{"formula": "BeCd3Te4", "sg": "P-43m, #215", "xc": "DFT-r2SCAN", "bulk modulus B_0 [GPa]": 44}